First-principles data

We ran HSE06 on orthorhombic ordered ZrNbSn$_{0.5}$Ge$_{0.5}$ (Cmcm) and found that its atomic volume is 19.8 A^3/atom.

When cubic SiN$_2$ (Pa-3) (under uniaxial strain of -1% in the [111] direction) is calculated with N12, the elastic strain energy is 2.241 meV/atom and the uniaxial stress σ (positive in tension) is -8.891 GPa.

When tetragonal YCo$_2$Ge$_2$ (yttrium cobalt germanide) (I4/mmm) (biaxial ε$_∥$ = +1.5%, (001) plane) is calculated with BEEF-vdW, the atomic volume is 16.2 A^3/atom.

We ran r²SCAN on CoC2N2SeS (Cm) (remark: doubtful: it includes the strain energy of another functional's geometry) and found that its ΔE$_f$ is 0.16 eV atom⁻¹.

When Na4AlInI6 (C2/m) is calculated with AM05, the ΔE$_f$ is -0.93 eV atom⁻¹.

When Ga3Al2N4P (Cm) (-1% biaxial strain in the (010) plane) is calculated with r²SCAN, the atomic volume is 12.2 A^3/atom.

We ran r²SCAN on hexagonal Ti$_3$W$_3$Ge$_2$Si (P-62m) and found that its crystal density is 10.41 g/cm^3, its ⟨d$_{NN}$⟩ is 2.562 Å, its a-axis lattice constant is 6.993 Å, its c-axis length is 3.272 Å and its average distance from W to its 4 nearest neighbors is 2.535 Å.

When trigonal VTa$_3$CN$_3$ (P3m1) is calculated with vdW-DF2, the mean density of states in a window of roughly ±0.2 eV centred on E$_F$ is 0.469 states/eV per atom.

When trigonal HgZn$_5$Te$_6$ (mercury zinc telluride) (P3m1) is calculated with r2SCAN+rVV10, the directional harmonic mean hole mass ⟨1/m$_h$*⟩⁻¹ is 0.263 m_0.

When tetragonal Y$_6$Pb$_3$O$_2$ (yttrium lead oxide) (I4/mmm) is calculated with LDA (remark: without LO-TO splitting), the highest-frequency Γ mode without LO–TO splitting is 378 cm^-1.

We ran HSE06 on T′-La2CuO4 (I4/mmm) (-2.25% biaxial strain in the (100) plane) and found that its mean density of states in a window of roughly ±0.2 eV centred on E$_F$ is 0.086 states/eV per atom, its elastic strain energy is 10.07 meV/atom and its mean in-plane stress σ$_∥$ (positive = tensile) is -5.064 GPa.

We ran vdW-DF3-opt2 on Sr2IrCd (Cm) (+2.25% biaxial strain in the (001) plane) and found that its mean density of states in a window of roughly ±0.2 eV centred on E$_F$ is 0.698 states/eV per atom, its mean magnitude of the group velocity on the Fermi surface is 3.744 10⁵ m/s, its elastic strain energy is 10.02 meV/atom and its mean in-plane stress σ$_∥$ (positive = tensile) is 1.984 GPa.

We ran HSE06 on tetragonal intermetallic HfV$_2$In$_4$ (I4/mmm) and found that its atomic volume is 19.1 A^3/atom.

We ran GGA-PBEsol on tetragonal PbTe$_2$ (lead telluride) (I4/mcm) (shear strain of +4.5% between the [110] and [001] directions) and found that its softest optical mode frequency at q = 0 (negative if unstable) is -30.80 cm^-1.

We ran r2SCAN+D3(BJ) on triclinic In$_2$AlGa$_3$Sb$_6$ (indium aluminum gallium antimonide) (P1) and found that its m$_e$* is 0.03 m_0.

When tetragonal intermetallic Sc$_2$Zr$_2$Cu (I4/mmm) is calculated with GGA-PBEsol, the bulk modulus B is 86 GPa.